DFT results

When PbSi<sub>3</sub>C<sub>3</sub>Sn (space group R3m) is calculated with rev-vdW-DF2, the cell volume per atom is 15.2 Å^3/atom.

We ran PBEsol on ordered Cd<sub>0.25</sub>Hg<sub>0.75</sub>Se (space group P-43m) (remark: without LO-TO splitting) and found that its highest optical phonon frequency at Γ is 177 cm⁻¹.

When Sr4V2CO9 (space group Imm2) is calculated with r²SCAN, the largest local magnetic moment (spin contribution) is 1.860 μB.

When cubic NbKO<sub>3</sub> is calculated with GW (G₀W₀@PBE), the calculated VBM–CBM gap is 2.49 eV.

We ran PBE on ordered In<sub>0.5</sub>Ga<sub>0.5</sub>P<sub>0.5</sub>As<sub>0.5</sub> (space group P3m1) (remark: doubtful: the gap is so narrow that the bands may be crossed or inverted) and found that its calculated lowest direct bandgap is 0.126 eV.

We ran LDA on cubic PbTiO3 (space group Pm-3m) (started as Pm-3m) and found that its calculated lowest direct bandgap is 1.517 eV.

We ran PBEsol on Cd<sub>7</sub>S<sub>5</sub>Se<sub>2</sub> (space group R3m) (+2% [1-100] uniaxial strain, lateral dimensions fixed) and found that its hole conductivity effective mass (directional harmonic mean) is 0.270 m₀, its elastic strain energy is 2.272 meV/atom and its axial stress under uniaxial loading (tensile positive) is 1.696 GPa.

When Pb3GeO4 (space group Cm) (on the lattice of Sn3GeO4) is calculated with HSE06@PBE, the calculated lowest direct bandgap is 2.479 eV.

We ran PBE+SOC on a sheet of HfSSe and found that its electron affinity is 5.00 eV.

We ran PBE on HfMnO<sub>3</sub> (space group R3c) (+1.5% (0001) biaxial strain) and found that its largest local magnetic moment (spin contribution) is 4.393 μB and its mean in-plane stress (negative in compression) is 4.345 GPa.

We ran PBEsol on Pd<sub>2</sub>Ba (space group Fd-3m) (same cell size and shape as CaPd<sub>2</sub>) and found that its calculated VBM–CBM gap is 0.00 eV.

When W<sub>4</sub>NS (space group I-4m2) is calculated with PET-MAD-S 1.6 (machine-learned potential) (remark: without LO-TO splitting), the highest optical phonon frequency at Γ is 430 cm⁻¹.

When Mg2SnGeO6 (space group R3) is calculated with PBEsol, the calculated lowest direct bandgap is 3.294 eV.

Experimentally, CoO (rock salt, Fm-3m) has an ordered moment of 3.8 μB (for Co). We ran PBEsol on CoO (space group P4<sub>2</sub>/mmc) and found that its density of states N(E) averaged over approximately E<sub>F</sub> ± 0.2 eV is 1.106 states/eV per atom, its average v<sub>F</sub> is 1.603 10⁵ m/s, its spin polarisation near the Fermi level is -68.01 % and its largest local magnetic moment (spin contribution) is 0.409 μB.

We ran PBE on BaPbTi2O6 (space group Pmm2) (-1.6% biaxial strain in the (010) plane) (remark: doubtful: it relaxed to a cell whose proportions differ from the given one's by over 8%) and found that its hole conductivity effective mass (directional harmonic mean) is 1.401 m₀, its elastic strain energy is 3.026 meV/atom and its mean in-plane stress (negative in compression) is -2.049 GPa.

When Ga5P2As2Sb (space group R3m) (+3% biaxial strain in the (0001) plane) is calculated with GFN1-xTB (tight binding), the cell volume per atom is 25.3 Å^3/atom.

When ordered LiTa<sub>0.5</sub>Nb<sub>0.5</sub>O<sub>3</sub> (space group R3) (external pressure of 4 GPa) is calculated with PBEsol, the cell volume per atom is 10.2 Å^3/atom.

We ran r²SCAN on ordered Ba<sub>0.5</sub>Sr<sub>0.5</sub>ZrO<sub>3</sub> (space group P4/mmm) and found that its calculated lowest direct bandgap is 4.083 eV.

When Ba2CoSe2O6Cl2 (space group Pnnm) (-1.5% uniaxial strain along [010], other dimensions held) is calculated with PBEsol, the net magnetic moment μ is 0.23 μ_B/atom.

When HfZrSnSiO8 (space group Pmmm) is calculated with HSE06@PBE, the calculated lowest direct bandgap is 3.652 eV.

We ran PET-OMAD-S+D3(BJ) (machine-learned potential) on HgKRbO<sub>2</sub> (space group I4mm) (+1.2% strain applied along the [001] axis) and found that its cell volume per atom is 21.4 Å^3/atom.

When GeSi<sub>2</sub> (space group P-3m1) (-2.4% (0001) biaxial strain) is calculated with HSE06, the calculated lowest direct bandgap is 1.903 eV.

When GaTa<sub>3</sub> (space group Cmmm) is calculated with PBEsol, the density of states N(E) averaged over approximately E<sub>F</sub> ± 0.2 eV is 0.892 states/eV per atom and the average v<sub>F</sub> is 4.217 10⁵ m/s.

We ran PBEsol on Hf4ZrCN4 (space group R3m) and found that its ΔH<sub>f</sub> is -1.81 eV atom⁻¹.